WC gives Zr2Hf2CN3 (I4/mmm) (remark: doubtful: it includes the strain energy of another functional's geometry) an enthalpy of mixing ΔH_mix from the P4/mmm end members ZrHfN2 and ZrHfC2 of -32.41 meV per atom.